compound, system, functional, Ge-Si distance at the transition state (a bond that the reaction forms) [Å], H-Si distance at the transition state (a bond that the reaction forms) [Å], Ge-H distance at the transition state (a bond that the reaction breaks) [Å], lower bound on the transition state's imaginary frequency [cm-1]
hydrogen-passivated silicon (110) surface outside the reaction site, "reaction GeH3C4H9(g) → GeH2C4H9* + H* (dissociative adsorption) at two bonded surface atoms (bare Si and bare Si), 1.25 nm² surface cell", r2SCAN+rVV10, 3.01, 1.82, 1.81, 622